Within SevenNet-0 (machine-learned potential), Sr5SnSe6 [C2/m] is found to have a G_VRH of 20.30 GPa, an isotropic Young's modulus in the Voigt–Reuss–Hill (VRH) scheme of 52.22 GPa, a Poisson's ratio (Hill) of 0.286, a polycrystalline longitudinal sound velocity of 3.834 km/s, an aggregate shear-wave velocity V_S of 2.099 km/s and a θ_D from elastic constants of 221.9 K.